Computed values

Calculations on cubic Al1 Ba2 O6 Pa1 (space group Fm-3m, cubic) with DFT-HSE06 yield a calculated Eg of 5.1 eV. With r²SCAN+rVV10, we obtain for triclinic C10H8MnN6O4S2 (space group P-1, triclinic) an antiferromagnetic ordering temperature of 46 K, a T_ord (mean field) of 115 K, a θCW of -115 K and a width of the magnon spectrum of 12 meV. With DFT-r2SCAN, we obtain for rhombohedral S2 Sc3 (space group R-3c, rhombohedral) an average QTAIM charge of Sc of 1.30 e and an average QTAIM charge of S of -1.95 e. Calculations on monoclinic Ni6 Si5 (space group P21/m, monoclinic) with DFT-r2SCAN yield a bare plasma frequency ωpl of 2.82 eV, a Fermi velocity vF (rms) of 5.17 ×10⁵ m/s, a ρ0 × λ of 34.0 ×10⁻¹⁶ Ω m², a lowest plasma frequency ωp of 1.34 eV, a plasma frequency along the direction where it is highest of 4.37 eV and a ρλ product along the best axis of 14.7 ×10⁻¹⁶ Ω m². With r²SCAN shifted to the HSE06 gap, we obtain for orthorhombic Cu1 In1 O5 P1 (space group Pnma, orthorhombic) an optical absorption edge at 1 μm⁻¹ (direct transitions only) of 4.21 eV, a calculated absorption onset relative to the band gap of 0.10 eV, an optical absorption edge at 10 μm⁻¹ (direct transitions only) of 4.22 eV, a direct optical absorption coefficient α at λ = 589 nm of 0.00 per μm and a photovoltaic efficiency limit of a 0.5 μm film from direct optical transitions of 0.0 %. With DFT-r2SCAN, we obtain for orthorhombic Pt1 Ru3 Ti4 (space group Pmmm, orthorhombic) an unscreened Drude plasma energy of 3.95 eV, a minimum unscreened plasma energy over polarizations of 3.14 eV, an energy of the lowest-lying plasmon of 11.14 eV, a solar absorptance αs (opaque) of 44 %, a visible light transmittance of a 10 nm film of 15 % and a hyperbolic spectral bandwidth Δ(ħω) of 0.00 eV. With DFT-r2SCAN, we obtain for Na5HF4 (space group R-3m) a r2SCAN band gap before spin-orbit correction of 4.12 eV. Calculations on orthorhombic F6 Fr1 Ni1 Zn1 (space group Imma, orthorhombic) with DFT-HSE06 yield a maximum magnitude of the atomic-sphere moment μ(Ni) of 0.86 μ_B. As measured, Ca3Fe2Si3O12 (Ia-3d) has a Néel temperature of 11 K (andradite garnet). With r²SCAN+U, we obtain for andradite (Ca3Fe2Si3O12) an antiferromagnetic ordering temperature of 12 K, a T_ord (mean field) of 18 K, a θCW of -38 K, a width of the magnon spectrum of 2.3 meV and a maximum magnon propagation speed of 1.2 km/s. With r²SCAN+rVV10, we obtain for CsSrAlSe3 (space group Cmcm) an effective mass of electrons along the crystallographic a axis of 0.20 m_e, an electron effective mass along the c axis of 0.54 m_e and an effective electron mass in the b direction of 0.99 m_e. Calculations on orthorhombic Cl11 Li1 Np2 (space group Ibam, orthorhombic) with r²SCAN+rVV10 yield an average Bader volume of Li of 4.4 Å^3, an average Bader volume of Np of 17.2 Å^3 and an average Bader volume of Cl of 32.9 Å^3. With r²SCAN+U+rVV10, we obtain for Sn2WF8 (space group C2/m) an electron effective mass along the c axis of 9.2 m_e and an effective electron mass in the b direction of 36 m_e. With DFT-r2SCAN, we obtain for monoclinic As4 Ni1 Pd3 Zr3 (space group Pm, monoclinic) a C11 of 186 GPa, a C12 of 102 GPa, a C13 of 91.1 GPa, a C22 of 201 GPa, a C23 of 106 GPa and a C33 of 244 GPa. Calculations on cubic Fr2 I6 Sn1 (space group Fm-3m, cubic) with r²SCAN+rVV10 yield a density-of-states mass of conduction electrons of 0.22 m_e, a 300 K effective density of conduction-band states NC of 2.6e+18 per cm³, an energy of the next conduction band above the lowest one of 4.00 eV, an effective mass of a hole (m*h) of 1.2 m_e, a hole DOS effective mass of 4.8 m_e and a 300 K effective density of valence-band states NV of 2.6e+20 per cm³. Calculations on rhombohedral Bi1 Rb1 S1 Se1 (space group R3m, rhombohedral) with r²SCAN+rVV10 yield a Se 4p-band center vs. VBM (occupied states) of -1.41 eV, a S 3p PDOS per atom integrated over occupied states of 4.9 and a S 3p-band center vs. VBM (occupied states) of -1.60 eV. With DFT-r2SCAN, we obtain for cubic Fe7 Ni1 (space group Im-3m, cubic) (remark: metallic, and in good metals electrons carry most of the heat) a Wiedemann–Franz estimate of the electron thermal conductivity in PBEsol at 300 K of 86 W/mK, a Pugh's ratio B/G of 2.13, a speed of longitudinal sound waves of 6.24 km/s, a transverse acoustic velocity of 3.36 km/s, an average sound velocity of 3.75 km/s, a Debye temperature θD of 493 K and a theoretical minimum κL of 1.4 W/mK. With r²SCAN+rVV10, we obtain for monoclinic Cr1 Ni1 Te4 (space group C2/m, monoclinic) a C44 of 27.1 GPa, a C55 of 16.9 GPa, a C66 of 7.3 GPa, a C15 of -12.7 GPa, a C25 of 0.3 GPa and a C35 of -14.2 GPa. Calculations on monoclinic Ca8 Sn2 Zn1 (space group C2/m, monoclinic) with DFT-r2SCAN yield a net spin moment with SOC of 1.10 μB per formula unit. With r²SCAN+rVV10, we obtain for cubic Br6 Cs2 K1 Pu1 (space group Fm-3m, cubic) an atomic volume of 41 Å³/atom. Calculations on cubic Ni1 Rh1 Sc1 Sn1 (space group F-43m, cubic) with DFT-r2SCAN yield a Sc 3d contribution to N(EF) in states per eV per Sc atom of 0.34, a Ni 3d contribution to N(EF) in states per eV per Ni atom of 0.59, a Rh 4d contribution to N(EF) in states per eV per Rh atom of 0.54, a Sn 5s contribution to N(EF) in states per eV per Sn atom of 0.028 and a Sn 5p contribution to N(EF) in states per eV per Sn atom of 0.30. Calculations on rhombohedral F6 Na1 Pt1 (space group R-3, rhombohedral) with DFT-HSE06 yield a calculated Eg of 1.4 eV. With r²SCAN+SOC, we obtain for TeS (space group P1) a r2SCAN band gap with spin-orbit coupling of 0.90 eV. Calculations on rhombohedral C2 N1 Ta4 (space group R-3m, rhombohedral) with DFT-r2SCAN yield a closest Ta–C contact distance of 2.16 Å and a closest Ta–N contact distance of 2.27 Å. Calculations on monoclinic P6 Ti1 Y5 (space group C2/m, monoclinic) with DFT-r2SCAN yield a C_abs/V of a small sphere in water (400–700 nm) of 13 μm²/μm³ and a C_abs/V of a small sphere in water (700–1350 nm) of 5.3 μm²/μm³.